Simulation summary

Q: What does DD-RSH-CAM give for Rh(Ge) in triclinic ordered GeSe0.75S0.25 (P-1, triclinic) (at the 2i position of the ordered alloy, a site surrounded by 1 S and 2 Se atoms at 2.53 Å on average)?
A: The distance from the Rh atom to its nearest neighbour, S (charge +1) is 2.39 Å, the displacement of the Rh atom from the lattice site (charge +1) is 0.92 Å, the distance from the Rh atom to its nearest neighbour, S (charge 0) is 2.47 Å, the displacement of the Rh atom from the lattice site (charge 0) is 0.87 Å, the distance from the Rh atom to its nearest neighbour, Se (charge -1) is 2.59 Å and the displacement of the Rh atom from the lattice site (charge -1) is 0.89 Å.